First-principles data

| Compound | Symmetry | Case | Functional | Remark | Result |
|---|---|---|---|---|---|
| monoclinic CoCu₄ | C2/m | - | GGA-PBEsol | - | electronic density of states near the Fermi level (within about 0.2 eV) 0.729 states/eV per atom; spin polarisation of the electronic states near the Fermi level -52.50 %; maximum site-projected spin moment 1.373 μ_B |
| orthorhombic ZrTi₂N₃ | Immm | - | LDA | - | electronic density of states near the Fermi level (within about 0.2 eV) 0.422 states/eV per atom |
| monoclinic HfVS₄ | P2/m | - | r2SCAN+rVV10 | - | electronic density of states near the Fermi level (within about 0.2 eV) 0.341 states/eV per atom; spin polarisation of the electronic states near the Fermi level 89.70 %; maximum site-projected spin moment 1.243 μ_B |
| NiCuAl | - | (110) film, about 12 Å thick | r²SCAN | - | electronic density of states near the Fermi level (within about 0.2 eV) 0.423 states/eV per atom |
| trigonal ZrTi₂C₃ | P-3m1 | - | GGA-PBE | - | electronic density of states near the Fermi level (within about 0.2 eV) 0.153 states/eV per atom |
| HfC | - | (001) film, about 12 Å thick, with Nb for the outermost Hf | r²SCAN | - | electronic density of states near the Fermi level (within about 0.2 eV) 0.176 states/eV per atom |
| AgCd | P-6m2 | (11-20) surface, 7.5 Å film | GGA-PBEsol | doubtful | electronic density of states near the Fermi level (within about 0.2 eV) 0.432 states/eV per atom |
| orthorhombic TaNb₂C₃ | Immm | - | GGA-PBEsol | - | electronic density of states near the Fermi level (within about 0.2 eV) 0.333 states/eV per atom |
| CoAl | - | (100)-oriented film, approximately 8 Å thick, indexed in the ordered unit cell, with Si on the outermost Al sites | GGA-PBE | - | electronic density of states near the Fermi level (within about 0.2 eV) 0.870 states/eV per atom; spin polarisation of the electronic states near the Fermi level -20.70 %; maximum site-projected spin moment 1.196 μ_B |
| (11-20) trigonal MnSiSb₂ surface | P3m1 | thickness t = 8.1 Å | GGA-PBEsol | - | electronic density of states near the Fermi level (within about 0.2 eV) 0.645 states/eV per atom; spin polarisation of the electronic states near the Fermi level -5.42 %; maximum site-projected spin moment 3.206 μ_B |
| (100) orthorhombic TiTaSi₂ surface | Immm | thickness t = 5.4 Å | LDA | doubtful | electronic density of states near the Fermi level (within about 0.2 eV) 0.859 states/eV per atom |
| orthorhombic FeOCl | Pmmn | nanosheet, thickness 1 layer | rVV10 | not the ground state | electronic density of states near the Fermi level (within about 0.2 eV) 0.935 states/eV per atom; spin polarisation of the electronic states near the Fermi level -45.23 %; maximum site-projected spin moment 3.133 μ_B |
| (111) cubic K₂WCl₆ surface | Fm-3m | thickness t = 11.5 Å | GGA-PBE | - | electronic density of states near the Fermi level (within about 0.2 eV) 1.313 states/eV per atom |
| orthorhombic FeNiB₂ | Amm2 | - | WC | - | electronic density of states near the Fermi level (within about 0.2 eV) 0.387 states/eV per atom; Fermi-surface average of v_F 3.457 10⁵ m/s; spin polarisation of the electronic states near the Fermi level 8.59 %; maximum site-projected spin moment 1.163 μ_B |
| (010) orthorhombic Pd₄Ni₂Si₃ surface | Amm2 | thickness t = 5.3 Å | r²SCAN | - | electronic density of states near the Fermi level (within about 0.2 eV) 0.296 states/eV per atom |
| tetragonal CuO | P4₂/mmc | - | RPBE | - | electronic density of states near the Fermi level (within about 0.2 eV) 0.554 states/eV per atom; Fermi-surface average of v_F 2.984 10⁵ m/s |